[r2SCAN] MnPdN2 (I-42d), -3.6% uniaxial strain along [100]: density of states within about 0.2 eV of the Fermi energy = 0.720 states/eV per atom, E(ε) − E(0) = 2.640 meV per atom, applied uniaxial stress (σ > 0 for tension) = -3.059 GPa